Calculated properties

monoclinic (P21/c) Hf0.25Zr0.75O2 with Gd on 12.5% of the cation sites and compensating vacancies on 3.12% of the O sites, stress-free, one quasi-random Zr21Hf7Gd4O62 cell | HSE06 on r2SCAN+rVV10 geometries (remark: not checked against measurements; 4f levels left out) | calculated band gap Eg (counting any defect levels): 5.15 eV
SiHBr2* → SiHBr* + Br* on Si-terminated HfSi(210) (b < c < a) | RPBE//rev-vdW-DF2 | reaction barrier measured from the adsorbed reactant: 0.09 eV
otherwise H-covered 3C-SiC(001)-2×1, reaction SiCl4(g) → SiCl3* + Cl* (dissociative adsorption) at the two atoms of one dimer (bare Si and bare Si), 1.52 nm² cell | RPBE//r2SCAN+rVV10 (remark: r2SCAN+rVV10 missed its lab check on barriers) | transition-state energy relative to the adsorbed state: 0.34 eV | apparent activation energy (TS relative to the separated reactants): 0.69 eV | barrier for the reverse reaction: 2.16 eV | overall activation energy, largest rise from any state to a later one: 0.69 eV
reconstructed a-SiO2 surface with OH, further modified with 4.1 HF per nm², recoil ejection of SiF2(OH) from the surface, kick along the outward normal to the group SiF2(OH) as a whole, which has 1 Si-O bond to the surface and whose Si lies 2.76 Å below the highest atom, 1.45 nm² cell at 0 K | r2SCAN+rVV10 on r2SCAN geometries (remark: not checked against measurements; a learned potential made the glass) | energy required to fully detach neutral SiF2(OH) without re-optimisation of either fragment: 7.50 eV
reaction TiCl4* → TiCl3* + Cl* on Al-terminated γ-TiAl(110) precovered with 8.8 H per nm², 1.37 nm² cell | harmonic transition-state theory on optB88-vdW//rev-vdW-DF2 (remark: the same calculation in rev-vdW-DF2 missed its lab check on clean surfaces' barriers; may be too fast, as any rise to the separated fragments isn't counted) | 200 °C forward rate constant, log10(k/s⁻¹): 8.1 | 300 °C forward rate constant, log10(k/s⁻¹): 9.0 | 400 °C forward rate constant, log10(k/s⁻¹): 9.6 | log10 of the reactive sticking coefficient at 300 °C, neglecting site blocking by the layer: 0.0
stack of MoSe2, WSe2 and WSe2 (bottom to top) in AbA BaB CbC stacking, sites lettered from the bottom, anions in capitals, strained to a common lattice | optB86b-vdW (remark: not checked against measurements; sensitive to the choice of valence shells) | interlayer binding energy per unit area per interface: 25.02 meV Å⁻²
wet-etch step in which HBr in water breaks the Al-As bond of the AlAs cluster model AlCl2(H2O)-AsH2, 3 further explicit waters, etchant at 1 mol/L, its parts already together, direct path with no adduct | LC-ωPBE-D3(BJ)/SMD//B3LYP-D4 (remark: this method missed its lab check; includes the metal's uptake of water; the metal may hold too few waters) | ΔG(separated reactants → reactant complex) at 25 °C: 4.3 kJ/mol | ΔG(TS1) vs. separated reactants (H transfer, 25 °C): 15.3 kJ/mol | G_INT − ΣG(isolated reactants) at 25 °C for the intact-bond intermediate with nothing new on the metal apart from water: -85.5 kJ/mol | relative Gibbs free energy of transition state 2 vs. separated reactants, Al–Br bond forming and Al–As bond breaking, at 25 °C: -37.5 kJ/mol | Gibbs free energy change from the separated reactants to the product complex at 25 °C: -76.2 kJ/mol
the aqueous equilibrium [SnCl2(H2O)] ⇌ [SnCl2(OH)]⁻ + H⁺ | LC-ωPBE-D3(BJ)/SMD//B3LYP-D4 with no outer waters and a literature proton hydration energy (remark: the same calculation in ωB97M-V/SMD missed its lab check; the method's mean absolute error on like measurements is 4.1 log units) | acid dissociation exponent at 25 °C: 4.9
amorphous-phase Ir35Ta65, melt-quenched | DFT (PBEsol) (remark: not fully relaxed; a learned potential made the glass) | density (ρ): 18.2 g/cm^3
copper substituted for aluminum at the coincidence-site-lattice (CSL) interface of Al3Sc(111) and Ti(0001), one solute atom per 0.87 nm², matched at 1:4 surface cells, rotated by 0°, Ti strained by -1.6% and -1.6% | r2SCAN meta-GGA (remark: not checked against measurements; an idealized interface, with no sites tried inside the Ti; the conductor would break within itself first) | ΔEFS of a substitutional solute, bulk Al3Sc site to Al3Sc fracture surface (negative if bound): 0.46 eV
IrO2 (P4_2/mnm), Si_Ir, rich limits set by the pure elements or spontaneous vacancies, ignoring other compounds | optB86b-vdW on r2SCAN geometries (remark: not checked against measurements) | solution energy of Si under Ir-rich conditions, relative to bulk Si: -4.57 eV | solution energy of Si under O-rich conditions, relative to bulk Si: -7.41 eV
gaseous Sb(OMe), name: methoxoantimony | binary-encounter-Bethe (BEB) theory on G0W0 levels//ωB97X-D3(BJ) (remark: not checked against measurements) | Maxwellian-averaged ionization rate coefficient at an electron temperature of 2 eV: 6.4e-16 m³/s | Maxwellian-averaged ionization rate coefficient at an electron temperature of 3 eV: 3.8e-15 m³/s | Maxwellian-averaged ionization rate coefficient at an electron temperature of 5 eV: 1.9e-14 m³/s | Maxwellian-averaged ionization rate coefficient at an electron temperature of 10 eV: 8e-14 m³/s
SeOF2(s), molecular crystal, space group Pca21, 4 formula units per primitive cell | PBE0-D4//rev-vdW-DF2 (remark: the same calculation in rev-vdW-DF2 missed its lab check on differences between like compounds; melting and decomposition are ignored; the crystal's bond lengths may be wrong, to judge by measurements) | log10(p_vap/Pa) at -50 °C: -1.7 | log10(p_vap/Pa) at 0 °C: 1.3 | log10(p_vap/Pa) at 25 °C: 2.4 | log10(p_vap/Pa) at 50 °C: 3.3 | solid–vapour equilibrium temperature at 1 Torr: 292 K
near-interface oxygen vacancy in the Al2O3/Ga-terminated GaAs(001) stack, 4.7 Å into the amorphous Al2O3 from interface 2, the lower cation-terminated (001) face of GaAs against Al2O3, at a site bonded to 4 Al | HSE06 hybrid DFT (remark: one site in one model) | total spin magnetic moment (q = +2): 0.00 μ_B | shortest Al-Al distance across the vacancy in charge state +2: 3.23 Å
pristine TiN(100), C atom (in C3H8N; bonded to 3 H and N) of the adsorbed product of the step Hf(NEtMe)4 → Hf(NEtMe)3* + NEtMe*, coverage 0.86 per nm² | r2SCAN ΔSCF on r2SCAN+rVV10 geometries (remark: not checked against measurements; the product may have lower forms; the hole is probably overscreened in this small cell) | core-level C 1s binding-energy shift (relative to C bonded to 3 H and N in gaseous Hf(NEtMe)4, a mean over 4 such atoms, after adding the adsorbate-free surface's work function): -1.83 eV | final-state (screening) part of the C 1s shift (relative to C bonded to 3 H and N in gaseous Hf(NEtMe)4, a mean over 4 such atoms, after adding the adsorbate-free surface's work function): -1.81 eV
amorphous Ga-Zn oxide (Ga:Zn = 2:1), O atom (bonded to 2 Ga and 1 Zn; 3.44 Å from the defect) at interstitial H (charge +1; as a hydroxyl; nearest metals Ga at 2.3 Å, Ga at 2.6 Å, Ga at 2.7 Å, Ga at 3.1 Å and Ga at 3.3 Å) | HSE06 on r2SCAN geometries (remark: such values missed their lab check; a learned potential made the glass; includes a lasting rearrangement of the glass) | C_Q (e²qQ/h) of ¹⁷O: 6.85 MHz
gas-phase dissociation Co(vtms)(CO)(NO)⁺ (rearranged) → Co(CO)(NO) + SiMe3(vinyl)⁺, vtms: vinyltrimethylsilane | ωB97M-V//ωB97X-D3(BJ) (remark: not checked against measurements; spin-contaminated) | reaction energy for dissociation at 0 K: 3.79 eV
tetragonal SrTiO3, Mo_Ti, charge +2, atom: O with 1 Mo at 1.90 Å, 1 Ti at 2.08 Å and 4 Sr at 2.71 to 2.92 Å, 1.9 Å from the defect | HSE06 ΔSCF on r2SCAN geometries (remark: such values missed their lab check) | ΔEB(O 1s) relative to the same site in the perfect lattice: 0.58 eV | O 1s binding energy minus its site-averaged value in the defect-free lattice: 0.58 eV
first transition state in the aqueous oxidation of the Si-Si bond of SiH(SiH3)F-SiH3 (a cluster model of silicon) by H2O2 with HCl, 3 further explicit waters, etchant at 1 mol/L, its parts already together, multistep oxidation; at this point: Si-O forms and H transfer | B3LYP-D4/C-PCM | distance between the central Si and the leaving Si: 2.352 Å | magnitude of the imaginary frequency ν‡: 417 cm⁻¹ | incipient Si–O bond length: 2.053 Å | ∠(incoming group···central atom–leaving group): 92 °
Ir(111) with a (2×2) O adlayer at quarter-monolayer coverage in fcc hollows, band of the C-H stretch of CH bonded to two C and Ru (the higher in wavenumber of 2 such; 8 modes per cell) at the reacting site after the step RuCp2 → C10H9Ru* + H* (RuCp2 dissociates at a C-H bond of a ring), 1.0 nm² cell | rev-vdW-DF2 (remark: such values missed their lab check in r2SCAN+rVV10; the product may have lower forms) | intensity-weighted centroid of the harmonic frequencies: 3142 cm⁻¹
Si-O bond breaking by acid hydrolysis (H3O⁺, aqueous) in the Si(OH)2F-OSi(OH)3 cluster model of SiO2, 1 further explicit water, etchant at 1 mol/L, associative path | DLPNO-CCSD(T)/CBS//B3LYP-D4 plus ωB97M-V/SMD solvation (remark: this method missed its lab check; with so few waters the barrier may be far off) | activation free energy at 25 °C (largest rise from the reactants or any earlier minimum): 95.2 kJ/mol | log10 k (Eyring, per bond, k in s⁻¹, 25 °C, 1 M etchant): -3.9
hydrogenated amorphous silicon carbide (SiC:H) with 42% H (modelled as Si40C44H60), reaction Si-C + CH3OH → Si-OCH3 + H-C of one molecule with one Si-C bond, at one 1.89 Å bond picked as typical, with the attacked Si bonded to 4 C, and the leaving C to 2 H and 2 Si at angles of 105°, 107° and 115° to the bond | PBE0-D3(BJ) on r2SCAN+rVV10 geometries (remark: not checked against measurements; the glass is a bond-switching model) | energy of the pre-reaction complex relative to the gas-phase molecule and the bare glass: 0.09 eV
AlN (P6_3mc), cleavage along the (10-14) plane, wurtzite structure, cut between atomic planes 0.38 Å apart, with Al outermost on both sides | r2SCAN+rVV10 on r2SCAN geometries (remark: not checked against measurements; may depend on the slab's thickness) | ideal work of separation W_sep to create two unrelaxed surfaces: 8.44 J/m^2
reaction Co(EtCp)2* → Co(cyclo[C(CHCH3)CHCHCHCH])(EtCp)* + H* on Si-terminated CoSi2(111) precovered with 8.1 H per nm², 1.49 nm² cell | harmonic transition-state theory on rev-vdW-DF2 (remark: this method missed its lab check on clean surfaces' barriers; the layer has a lower arrangement that the search missed; may be too fast, as any rise to the separated fragments isn't counted) | 200 °C forward rate constant, log10(k/s⁻¹): 1.0 | 300 °C forward rate constant, log10(k/s⁻¹): 3.1 | 400 °C forward rate constant, log10(k/s⁻¹): 4.5